BaCuTeO$_6$ (#149) by r²SCAN -> formation energy -1.41 eV/atom
potassium trithiotellurite (#14) by r2SCAN+rVV10 -> formation energy -0.89 eV/atom
MnCs3H6 (Fm-3m) by r²SCAN -> formation energy -0.19 eV/atom
Hf$_2$TiNiPd$_3$As$_4$ (#6) by r²SCAN -> formation energy -0.80 eV/atom
La$_2$RhAl$_7$ (#115) by r²SCAN -> formation energy -0.55 eV/atom
Bi$_7$ScTi$_6$O$_{24}$ (#1) by r²SCAN -> formation energy -2.45 eV/atom
Mg$_5$PdIn$_2$Ga$_2$ (#127) by r²SCAN -> formation energy -0.21 eV/atom
Sr$_2$Rh$_3$IrGa$_4$ (#115) by r²SCAN -> formation energy -0.70 eV/atom
Ce6AmO12 (R-3) by r2SCAN+U -> formation energy -3.74 eV/atom
AcCrO$_4$ (#141) by r2SCAN+U -> formation energy -2.79 eV/atom
Li$_3$Sr$_2$PaSe$_6$ (#12) by r2SCAN+rVV10 -> formation energy -1.78 eV/atom
BaMgCu2Si2 (P-3m1) by r²SCAN -> formation energy -0.29 eV/atom
Tl$_2$U$_2$S$_5$ (#64) by r2SCAN+rVV10 -> formation energy -1.35 eV/atom
LiBaCoH$_6$ (#149) by r²SCAN -> formation energy -0.40 eV/atom
BaAu$_2$Sn$_2$ (#139) by r²SCAN -> formation energy -0.61 eV/atom
BaRuN3 (Cmcm) by r²SCAN -> formation energy -0.35 eV/atom
PdAg$_4$Au$_3$ (#12) by r²SCAN -> formation energy -0.08 eV/atom
Ir$_5$GaAl$_4$ (#123) by r²SCAN -> formation energy -0.91 eV/atom
MgNiGe$_2$O$_6$ (#15) by r2SCAN+U -> formation energy -2.05 eV/atom
Sr3LaCo2Ta2O12 (P1) by r2SCAN+U -> formation energy -2.98 eV/atom
V5Si (Cmmm) by r²SCAN -> formation energy -0.25 eV/atom
InSb2Te (P4/mmm) by r2SCAN+rVV10 -> formation energy -0.14 eV/atom
Ag3ThBr2Cl6 (C2/m) by r2SCAN+rVV10 -> formation energy -1.32 eV/atom
V$_3$SI$_7$ (#8) by r2SCAN+U+rVV10 -> formation energy -0.60 eV/atom
La$_3$Ni$_2$Al$_3$ (#63) by r²SCAN -> formation energy -0.44 eV/atom
Sc$_2$Hf$_5$Zr$_4$ (#12) by r²SCAN -> formation energy 0.08 eV/atom
Ba2SrGa2Si2 (Immm) by r²SCAN -> formation energy -0.56 eV/atom
BaIr2PdGa4 (R-3m) by r²SCAN -> formation energy -0.56 eV/atom
Ba$_3$Sr$_4$Ca$_2$ (#12) by r²SCAN -> formation energy 0.00 eV/atom
Li$_2$InIO$_6$ (#146) by r²SCAN -> formation energy -1.35 eV/atom
Nb$_3$Ru$_3$Pd$_2$ (#47) by r²SCAN -> formation energy -0.25 eV/atom
CsK$_2$Ag$_3$Bi$_2$ (#166) by r2SCAN+rVV10 -> formation energy -0.34 eV/atom